Simulation summary

We ran PET-MAD-S 1.6 (machine-learned potential) on MgCd4ZnTe6 [P3m1] and found that its compression modulus is 38 GPa.